DFT results

We ran PBEsol (partly with r²SCAN force constants) + T-matrix and Boltzmann transport on interstitial Cu in alpha-Al2O3 (R-3c) (charge +2, 1 unpaired electron, no free-carrier scattering, 1e20 defects/cm³, 300 K, relaxation-time approximation) (remark: the same calculation in r2SCAN missed its lab check on dopants that give free carriers; the defect's scattering is probably a little low; leaves out scattering by the defect's spin or reorientation; sensitive to a small gap between the defect's levels) and found that its frequency below which phonons contribute 50% of κL is 3.8 THz and its MFP below which phonons contribute 50% of the lattice thermal conductivity is 45 nm. When nitrogen at an interstitial site in cubic BP (defects of charge -1 at 1×10²⁰ cm⁻³, 300 K, single-mode relaxation time approximation, no scattering by free electrons or holes) is calculated with PBEsol (partly with r²SCAN force constants) + T-matrix and Boltzmann transport (remark: the same calculation in r2SCAN missed its lab check on dopants that give free carriers; may not be converged in the phonon mesh; from a small supercell, whose images affect the defect strongly; rough, as an atom is too loosely held to be harmonic), the frequency below which phonons contribute 50% of κL is 4.0 THz and the MFP below which phonons contribute 50% of the lattice thermal conductivity is 770 nm.